Simulation summary

Nb3PbC2S2 (R-3m) | r2SCAN meta-GGA | volume per atom: 16.1 Å³/atom
trigonal TiNb2S6 (P-3m1) | vdW-DF3-opt2 | formation energy from the elements: -1.23 eV atom⁻¹
triclinic Li3Zn2Be2Al3S10 (P1) | r2SCAN, averaged at 300 K, over all directions | direction-averaged hole mass: 1.71 m_0
tetragonal Ti2Ru2Au2Al (I4/mmm), (001)-oriented surface, slab: large | r2SCAN meta-GGA | adsorption energy E_ads of F at the r2SCAN level: -0.33 eV
rhombohedral Ac4FeAl3O12 (R-3m) | r2SCAN+U | mass density: 8.71 g/cc | decomposition energy (negative if stable): 7 meV atom⁻¹
FeSi-type RuSi (P213), (312) surface | r2SCAN meta-GGA (remark: may be polar) | surface energy per unit area: 2.54 J m-2
dry ice (CO2) | a fit to the RPA's screening (on r2SCAN's bands) | screening parameter: 1.41 Å⁻¹
tetragonal ScPt5Ga2 (P4/mmm) | r2SCAN meta-GGA | volume per atom: 15.2 Å³/atom
tetragonal Pd2ZnAl2 (P4/mbm) | r2SCAN meta-GGA | volume per atom: 15.1 Å³/atom
AgBi2SbO4(TeO3)2 (P-1) | HSE06 hybrid DFT | total magnetic moment per atom: 0.00 μB per atom
Zr4W3Re5 (R-3m), (02-21) surface | DFT (PBEsol) | surface energy per unit area: 3.20 J m-2
rhombohedral RbHf5N6 (R-3m) | r2SCAN meta-GGA | bulk modulus K: 192 GPa